RbTlSc2S4 [P-6m2] by rSCAN (remark: doubtful: it includes the strain energy of another functional's geometry) -> E_form -1.81 eV per atom
Ta3Nb4Co6 [R-3m] by PET-OMat-S (machine-learned potential) -> E_form -0.22 eV per atom
Ru3ZnGe2 [P4/mmm], at 9 GPa by r²SCAN -> volume 13.1 Å³ per atom
ordered Zn0.5Hg0.5S0.5Se0.5 [P3m1], -3% biaxial strain in the (10-10) plane by Stillinger-Weber (force field) -> volume 23.2 Å³ per atom
RuPd3Co2Si3 [Amm2] by PBEsol+SOC -> calculated energy band gap 0.00 eV
Nb2V2PdIn [Cmm2] by GGA-PBEsol -> volume 15.9 Å³ per atom
H8TiN2F6 [P-3m1], at 2 GPa by r2SCAN+D3(BJ) -> absorption edge at α = 10 μm⁻¹ 5.605 eV, R(589 nm) 5.609 %, n(589 nm) 1.621, optical constant k at λ = 589 nm 0.000, n(193 nm) 1.525, optical constant k at λ = 193 nm 1.147
Cs4CdSc2Cl12 [R-3m] by GGA-PBEsol -> E_form -2.04 eV per atom
GeI3 [R-3], at 8 GPa by r2SCAN+D3(BJ) -> volume 30.6 Å³ per atom
BaSrScTiO6 [F-43m] by AM05 -> density of states within about 0.2 eV of the Fermi energy 0.591 states/eV per atom
TbMnSb2 [P4/nmm] by r²SCAN (remark: doubtful: the cell isn't fully relaxed) -> net spin moment 1.55 Bohr magnetons per atom
MnAl2Ge [P63/mmc] by MACE-MPA-0 (machine-learned potential) -> minimum optical phonon frequency ω_min at the Γ point (imaginary modes negative) 96.48 cm-1
C2H6Zn [P21/c] by HSE06+BSE -> exciton binding energy (lowest direct state) 1.387 eV, lowest dipole-allowed exciton energy 4.619 eV, refractive index at 589 nm including excitonic effects 1.850
CuFeBi [P4/nmm], +0.8% uniaxial strain along [001] by GGA-PBEsol (remark: doubtful) -> magnetocrystalline anisotropy energy E_MCA (positive favors an easy axis) -0.199 meV per atom, magneto-crystalline anisotropy energy (MAE) per volume (positive values favour an easy axis) -1.892 MJ/m³
Mn2Au5 [C2/m], spins ferromagnetic by r²SCAN (remark: doubtful: two programs disagree under PBEsol) -> n(589 nm) 1.917, n(193 nm) 1.222
V2RuPt [Cmmm] by r²SCAN -> E_form -0.46 eV per atom